Within PBEsol, orthorhombic VFeAs2 (space group #26) (up-up-down-down spin configuration) is found to have a net magnetization of 0.00 μB per atom.
Within r²SCAN, monoclinic NiWO4 (+−+− spin arrangement) is found to have a net magnetization of 0.00 μB per atom.
tetragonal Ti2Cu3 (space group #129) (+3.6% equibiaxial strain in (001), other strain components zero) was studied in HLE17, where its net magnetization equals 0.19 μB per atom.
Within HSE06, orthorhombic U2TlSe6 (space group #71) (+3.6% (001) biaxial strain) (remark: doubtful: the cells may be in different spin or electronic states, so their differences needn't come from the stated change) is found to have a net magnetization of 0.40 μB per atom.